Simulation summary

AgInGeSe4 (I-4, tetragonal) by PBEsol -> calculated minimum direct energy gap 0.778 eV